First-principles data

Formula	Space group	Case	Functional	Remark	Result
TiF<sub>4</sub> adsorbate on a hydroxylated monoclinic ZrO<sub>2</sub>(-111) surface with a bridging OH coverage of 4.5 per nm²	-	coverage 0.75 × 10¹⁴ cm⁻², molecular state	RPBE-D3//r2SCAN+rVV10	not checked against measurements; a bond of the surface opens	E<sub>ad</sub> (negative values indicate attraction to the surface) -2.09 eV
Cl occupying the oxygen site in underdense a-InGaZnO<sub>4</sub> (ρ = 5.24 g cm⁻³)	-	site: O, original bond lengths: O–Zn 1.99 and 2.00 Å, O–In 2.05 and 2.16 Å	HISS	a learned potential made the glass; not checked against measurements; one site in one model; includes a lasting rearrangement of the glass	energy change on filling the oxygen vacancy from ½Cl<sub>2</sub> (charge 0 before and +1 after, Fermi level at the conduction band edge, negative if favourable) -1.87 eV; energy change on filling the oxygen vacancy from ½Cl<sub>2</sub> (charge +2 before and +1 after, Fermi level at the conduction band edge, negative if favourable) -3.20 eV
boron nitride	F-43m	ruthenium atom occupying a boron lattice site (Ru<sub>B</sub>), q = +1, n<sub>def</sub> = 1 × 10²⁰ cm⁻³, no scattering by free carriers	r2SCAN + T-matrix and Boltzmann transport	this method missed its lab check on dopants that give free carriers; the defect's scattering is probably a little low	k<sub>L</sub> (T = 200 K) 424 W m-1 K-1; k<sub>L</sub> (T = 400 K) 312 W m-1 K-1; k<sub>L</sub> (T = 600 K) 266 W m-1 K-1
α-Al2O3	R-3c	Cl on O's site, in its lowest form at each charge	DFT-r2SCAN	not checked against measurements	relaxation volume in charge state +1 with the Fermi level at the valence band maximum 11.7 Å3; relaxation volume in charge state +1 with the Fermi level at the conduction band minimum 19.7 Å3; sensitivity of the defect formation energy to biaxial tensile strain in the (001) plane, charge state +1, electron chemical potential at the VBM -201 meV/%; strain derivative of the defect formation energy for uniaxial stress along [100] (tensile strain positive), charge state +1, E<sub>F</sub> at the VBM, minimum over defect orientations -88 meV/%; max. dE_f/dε over orientations (uniaxial stress ∥ [100], tensile ε > 0, q = +1, E<sub>F</sub> = E<sub>VBM</sub>) -63 meV/%
amorphous TiO2 with 4.1 OH per nm²	-	tricarbonyl(trimethylenemethane)ruthenium adsorbed on a full inhibitor layer of trimethoxy(propyl)silane (bound by Si(nPr)(OMe)3 + H* → SiC5H13O2* + CH4O; 2.0 per nm²), less one molecule per cell,, 1.46 nm² cell, gas at 10 Pa	transition-state theory on rev-vdW-DF2//r2SCAN+rVV10	not checked against measurements; one patch of a glass that a learned potential made; with estimated vibrations	log10 of the fractional coverage of physisorbed or chemisorbed intact molecules in equilibrium with the gas at 250 °C, not counting reactions -7.9
gas-phase ion-pair formation e⁻ + pyrimidine → C4H3N2⁺ (SMILES [c]1cncnc1) + H⁻ + e⁻	-	-	CCSD(T)//ωB97X-D3(BJ)	not checked against measurements	thermochemical threshold E<sub>th</sub>(0 K) 12.97 eV
one Mn atom on free-standing monolayer h-BN with a 21.8° tilt boundary of pentagons and heptagons, with B-B bonds	-	-	RPBE on r2SCAN+rVV10 geometries	not checked against measurements; assumes that the spin changes freely	activation energy for passing through the sheet from above, starting from the landing site 1.95 eV; E<sub>a</sub> for penetration of the sheet from below, from the landing site 1.83 eV
RuSi	Pm-3m	in tension along [111], other stresses relaxed	DFT-r2SCAN	past the first instability in r2SCAN	volume change at 25% tensile strain 10.0 %; volume change at 27.5% tensile strain 10.9 %; volume change at 30% tensile strain 11.9 %; volume change at 32.5% tensile strain 12.8 %
(101)-oriented α-cristobalite SiO<sub>2</sub> with 4.9 single surface silanol groups per square nanometer	-	etch step (*O)3SnF + HF(g) → (*O)2SnF2···*OH (HF adding across the Sn-O back bond; Sn in place of the reacting Si atom), in-plane cell area of 1.63 nm²	RPBE//r2SCAN+rVV10	r2SCAN+rVV10 missed its lab check on barriers	relative TS energy (separated reactants = 0) 0.05 eV; reverse barrier height 0.44 eV
Si + Y system (two neutral atoms in free space)	-	most stable electronic state found within the spin-unrestricted approach	scalar-relativistic r2SCAN	-	net unpaired electron count at an internuclear distance of 0.2 Å 1; net unpaired electron count at an internuclear distance of 0.25 Å 1; net unpaired electron count at an internuclear distance of 0.3 Å 1; net unpaired electron count at an internuclear distance of 0.35 Å 1; net unpaired electron count at an internuclear distance of 0.4 Å 1; net unpaired electron count at an internuclear distance of 0.45 Å 1
bare CoSi<sub>2</sub>(111) slab whose topmost trilayer is Si–Co–Si	-	Cl atom (bonded to Zr; one of 2 alike) of intact adsorbed ZrCl4, surface concentration Γ = 0.91 nm⁻²	PBEsol ΔSCF on r2SCAN+rVV10 geometries	its lab check passed, but had no case like this; at best metastable, as a reacted form is lower	Fermi-referenced Cl 2p3/2 XPS binding energy calibrated to a single measured peak 198.17 eV
wet chemical oxidation of the Si-Si bond of Si(SiH<sub>3</sub>)<sub>2</sub>(OH)-SiH<sub>3</sub> (Si cluster model) with aqueous H<sub>2</sub>O<sub>2</sub>	-	no further explicit waters, etchant at 1 mol/L, one-step oxidation	ωB97M-V/C-PCM//B3LYP-D4	this method missed its lab check; a closed shell was kept, though an open one is lower; probably too high, as this functional overestimates saddles with a long O-O bond	Gibbs energy of the transition state relative to the separated reactants (2 Si-O bonds form, Si-Si breaks, O-O breaks and H transfer, 25 °C) 150.6 kJ/mol